r2SCAN+rVV10 with HSE06 band edges predicts that tellurium substituting for antimony in monoclinic KSb in P2_1/c, No. 14 (4e site (0.32, 0.6, 0.29)) has a ZPL position for electron capture by a center of charge +1 of 0.68 eV, a relaxation energy for electron capture in charge state +1 of 0.33 eV, a ⟨ħω⟩ (e⁻ capture, initial q = +1) of 12 meV, a Huang–Rhys factor S (lower bound, electron capture, q = +1) of 28.9, a classical NMP barrier (e⁻ capture, initial charge state +1) of 0.09 eV and a PL band maximum ħω_max for radiative capture of a CBM electron in charge state +1 of 0.34 eV. PBE0 gives a complex of titanium substituting for zirconium and a missing oxygen atom in m-zirconium oxide an association energy (Ti_Zr⁺ + V_O²⁺ ⇌ (Ti_Zr–V_O)³⁺, energy released on pairing) of 0.35 eV, an association energy (Ti_Zr⁰ + V_O²⁺ ⇌ (Ti_Zr–V_O)²⁺, energy released on pairing) of 0.51 eV, an association energy (Ti_Zr⁰ + V_O⁺ ⇌ (Ti_Zr–V_O)⁺, energy released on pairing) of 1.00 eV, an association energy (Ti_Zr⁻ + V_O⁺ ⇌ (Ti_Zr–V_O)⁰, energy released on pairing) of 0.53 eV and an association energy (Ti_Zr⁻ + V_O⁰ ⇌ (Ti_Zr–V_O)⁻, energy released on pairing) of 0.14 eV.